polar Pca2_1 Hf0.5Zr0.5O2(001) slab between the (111) faces of two gold electrodes shorted together, 8 cation planes thick, ordered alloy, fcc Au strained to fit the film, abrupt single-domain model, polarization counted from cubic fluorite, polarized from bottom to top, with one O moved from the film's outermost layer into the electrode at the bottom interface, one per 79 Å², neutral cell, planes counted from the interface that the polarization points away from / r²SCAN+rVV10 (remark: not checked against measurements; an electrode reconstructed) / avg. cation Bader charge, cation plane no. 1 2.60 e / avg. cation Bader charge, cation plane no. 2 2.67 e / avg. cation Bader charge, cation plane no. 3 2.67 e / avg. cation Bader charge, cation plane no. 4 2.67 e / avg. cation Bader charge, cation plane no. 5 2.67 e / avg. cation Bader charge, cation plane no. 6 2.68 e